Crystal & Symmetry & Method & Result \\
\hline
NiCo$_{2}$SiGe & P$\bar{6}$m2, hexagonal & revTPSS & formation enthalpy -0.3 eV/atom \\
LaGaOSe$_{2}$ & Pca2$_{1}$, orthorhombic & r2SCAN & mean atomic volume 22 Å^3/atom \\
LaPdGe2Sn & I4mm & PBEsol & elastic constant C$_{33}$ 129.2 GPa; elastic constant C$_{44}$ 28.55 GPa; Voigt-Reuss-Hill Poisson ratio ν$_{VRH}$ 0.361; longitudinal wave velocity of the polycrystalline aggregate 4.067 km s⁻¹; transverse acoustic velocity v$_{T}$ in polycrystalline form 1.895 km s⁻¹; θ$_{D}$ from the mean sound velocity 228.2 K \\
HfSH$_{2}$ & R$\bar{3}$m, rhombohedral & rVV10 & calculated energy band gap 1.1 eV \\
MoPb$_{2}$ & I4/mcm, tetragonal & PBEsol & mean atomic volume 22 Å^3/atom \\
Zn$_{2}$Sc$_{2}$Zr & I4/mmm, tetragonal & r2SCAN & mean atomic volume 20 Å^3/atom \\
VCu$_{3}$Zn$_{2}$ & P4/mmm, tetragonal & PBEsol & DOS within ~0.4 eV of E$_{F}$ 0.526 states/eV per atom; maximum zone-centre phonon frequency ω$_{max}$ of the modelled cell 264.0 1/cm \\
IrAl$_{6}$Si$_{2}$ & P$\bar{6}$2m, hexagonal & PBEsol & DOS within ~0.2 eV of E$_{F}$ 0.203 states/eV per atom \\